Within r²SCAN ΔSCF on r²SCAN+rVV10 geometries, a surface Ti atom (bonded to 5 N, and to 2 C of the adsorbate; 0.3 Å above the adsorbate-free surface's top heavy atom) beside intact adsorbed tricarbonyl(2,3-dimethylbutadiene)ruthenium on bare TiN(100) (coverage 0.86 per nm²) (remark: its lab check passed, but had no case like this; its calibration, in a metal, may not carry over) is found to have a Ti 2p3/2 BE (vs. E_F, one-point calibration to experiment) of 454.89 eV.